Computed values

Calculations on the (11-20) surface of cesium strontium bromide (CsSrBr3) (R3c) (d_slab = 12.5 Å) with SCAN+rVV10 yield an electron affinity (EA) of 2.05 eV. Calculations on the (101) surface of VRuAg2 (P4/nmm) (8.6 Å film) with rev-vdW-DF2 (remark: doubtful: it includes the strain energy of another functional's geometry) yield a γ_surf of 1.99 J/m2. Calculations on HfAuAl (P-62m) with MACE-MPA-0 (machine-learned potential) (remark: without LO-TO splitting) yield a top zone-centre optical mode of 310 1/cm. Calculations on KSnH(100) (Ama2) (d_slab = 7.0 Å) with r2SCAN yield a γ_surf of 0.32 J/m2.